Simulation summary

Within HSE06, the Mg–vacancy complex (Mg_Al–V_Al) in aluminum nitride (charge 0, spin 1, about Cs symmetry, nucleus: Al with 4 N at 1.83 to 1.89 Å, 1.89 Å from the atom with the most spin, mean of 2 alike) (remark: the ground state is unsure; may be spin-contaminated) is found to have a ²⁷Al C_Q of 4.75 MHz, a quadrupole asymmetry parameter of 0.80, a Voronoi spin population of the atom of 0.000 electrons, a s-projected spin magnetization within the atom's PAW sphere of -0.003 electrons, an atomic p spin population ρ_p (PAW sphere) of -0.005 electrons and a d-projected spin magnetization within the atom's PAW sphere of 0.004 electrons.